HSE06 predicts that V_O near the orthorhombic HfO₂(100)/amorphous SiO₂ interface (3.0 Å into the orthorhombic HfO2 from interface 1, at a site bonded to 4 Hf) (remark: one site in one model; a metastable level; this method missed its lab check) has a defect charge transition energy (0/-1) above the valence band edge of orthorhombic HfO₂ of 5.46 eV, a (0/-1) transition level below the conduction band minimum of orthorhombic HfO₂ of 0.58 eV, an ε(0/-1) − E_VBM, a-SiO₂ of 6.03 eV, a CTL (0/-1) depth below the a-SiO₂ CBM of 1.44 eV, a defect charge transition energy (-1/-2) above the valence band edge of orthorhombic HfO₂ of 5.29 eV and a (-1/-2) transition level below the conduction band minimum of orthorhombic HfO₂ of 0.74 eV. r2SCAN predicts that V_O near the orthorhombic HfO₂(100)/amorphous Al₂O₃ interface (1.0 Å into the amorphous Al2O3 from interface 2, at a site bonded to 2 Al + 1 Hf) (remark: one site in one model; the same calculation in HSE06 missed its lab check) has a defect charge transition energy (+1/0) above the valence band edge of orthorhombic HfO₂ of 3.07 eV.